First-principles data

compound & space group & functional & CIE 1976 lightness & a* & CIELAB yellow-blue coordinate b* & CIE 1976 a,b chroma \\
\hline
Nb$_{12}$MoAl$_3$ & Pmmm & r²SCAN & 83 & 0.00 & 4 & 4 \\
ScRh$_4$Ge$_6$ & I$\bar{4}$2m & r²SCAN & 75 & -1 & 0.00 & 1 \\
Ba$_2$Pd$_6$AuSb & C2/m & r²SCAN & 78 & -2 & 1 & 2 \\
AgHg$_2$InSe$_4$ & I$\bar{4}$2m & r2SCAN+rVV10 & 63 & -3 & 6 & 7 \\
Sc$_5$Pd$_4$Sn & P4/mmm & r²SCAN & 73 & 2 & 12 & 13 \\
YAu4Sn2 & R-3m & r²SCAN & 86 & 1 & 18 & 18 \\
CaPtCuGe$_2$ & I$\bar{4}$m2 & r²SCAN & 70 & 13 & 4 & 14 \\
Rh$_2$AuZn$_9$ & P4/mmm & r²SCAN & 81 & 2 & 5 & 6 \\
La3RhPd2In2Sn & Amm2 & r²SCAN & 75 & -2 & 2 & 3 \\
Y$_4$Pd$_3$Zn & Pmm2 & r²SCAN & 78 & -2 & 9 & 9 \\
Nb$_2$O$_3$ (niobium(III) oxide) & C2/c & r²SCAN & 67 & 0.00 & -1 & 1 \\
Y4P3Se & I4/mmm & r²SCAN & 61 & -1 & -4 & 4 \\
TiWRh$_6$ & P$\bar{6}$m2 & r²SCAN & 85 & -2 & -3 & 3 \\
BaCa$_2$MgPd & P4/mmm & r²SCAN & 78 & -1 & 9 & 9 \\
Fe$_2$HfSb & Fm$\bar{3}$m & r²SCAN & 71 & 2 & -2 & 3 \\
TaNiB2 & Pnma & r²SCAN & 77 & 0.00 & 4 & 4 \\
CaLa2Ag & Immm & r²SCAN & 85 & -3 & 5 & 6 \\
TiTa2Pt & P42/mmc & r²SCAN & 85 & -1 & 2 & 2 \\
NiSc$_6$Se$_5$ & C2/m & r²SCAN & 59 & 2 & -5 & 5 \\
YScAl & P$\bar{6}$2m & r²SCAN & 77 & 3 & 10 & 10 \\
Mg5Pd6P & Cmmm & r²SCAN & 78 & 2 & 8 & 9 \\
Sr$_2$Pd$_4$CuSb$_3$ & P$\bar{4}$m2 & r²SCAN & 75 & 2 & 6 & 6 \\
Sc$_6$BiP$_2$Te$_3$ & C2/m & r²SCAN & 66 & -1 & 1 & 2 \\
Pd$_2$InSn & Imma & r²SCAN & 81 & -1 & 2 & 2 \\